With DFT-PBEsol, we obtain for Ag2Cd(001) in Immm, orthorhombic (d_slab = 4.5 Å) (remark: doubtful: it includes the strain energy of another functional's geometry) an E_surf of 1.1 J m⁻².

Calculations on thortveitite-type lutetium pyrosilicate(110) (d_slab = 15.9 Å) with DFT-PBEsol yield a nearest-neighbor distance averaged over all atoms of 1.739 angstrom, a slab thickness between the outermost nuclei of 14.87 angstrom and a closest atom–atom distance of 1.627 angstrom.

Calculations on ordered Sn0.5Ge0.5O2(010) in Cmmm, orthorhombic (d_slab = 9.8 Å) with DFT-PBEsol yield an IP of 7.2 eV.

With DFT-PBE, we obtain for a Na-on-Ca substitution in quicklime in I4/mmm, tetragonal (doped at 1 in 16, biaxially strained by +3% in the (001) plane) (remark: doubtful) a total magnetic moment per cell of 0.438 μB and a largest local spin magnetic moment μ_spin of 0.051 μB.